According to HSE06, Ta on In's site in zinc-blende InP (F-43m) (charge +2) (remark: from a small supercell, whose images affect the defect strongly) has a separation between the tantalum atom and each of its 4 nearest phosphorus atoms of 2.41 Å and a Ta–P stretching force constant for the 4 nearest P neighbors of 9.7 eV/Å².